DFT results

orthorhombic lithium copper oxide LiCu2O2 (Pnma, orthorhombic) by r2SCAN+U -> net spin moment 0.00 μ_B/atom
auerbakhite (MnTl2As2S5) by r2SCAN -> energy above hull (E_hull) 6 meV/atom, E_coh per atom 3.27 eV atom⁻¹, mass density 5.12 g/cm^3, formation energy per atom including spin-orbit coupling -0.456 eV atom⁻¹
rhombohedral Sc8P3Te4Se (R-3m, rhombohedral) by r2SCAN -> reflection dip wavelength λ_dip 450 nm, R at the reflectance dip 29 %
tetragonal Pd5In2Bi intermetallic (I4/mmm, tetragonal) by r2SCAN -> interband contribution to ε_2 at 3 eV 9.3, interband contribution to ε_2 at 5 eV 7.6
orthorhombic scandium telluride ScTe2 (Immm, orthorhombic) by r2SCAN+rVV10 -> interband contribution to ε_2 at 0.5 eV 14, interband contribution to ε_2 at 0.75 eV 12, interband contribution to ε_2 at 1 eV 11, interband contribution to ε_2 at 1.25 eV 9.6, interband contribution to ε_2 at 1.5 eV 6.7, interband contribution to ε_2 at 2 eV 5.6
monoclinic ZrNbMn4 intermetallic (C2/m, monoclinic) by r2SCAN -> ΔE_f -0.10 eV atom⁻¹
rhombohedral LuOCl (R-3m, rhombohedral) by r2SCAN+rVV10 shifted to the HSE06 gap -> zero-frequency electronic refractive index 1.89, ε_inf 3.57, refractive index at 589 nm 1.91, long-wavelength birefringence 0.026, Δn(589 nm) 0.028, Abbe's number 50
rhombohedral ordered Ba0.5Ca0.5Bi2O4 (R3m, rhombohedral) by r2SCAN shifted to the HSE06 gap -> calculated absorption onset relative to the band gap 0.52 eV, direct absorption onset at α = 10 μm⁻¹ 3.48 eV, direct-transition absorption coefficient α(589 nm) 0.00 per μm, ideal PCE at 0.5 μm absorber thickness (direct transitions only) 7.6 %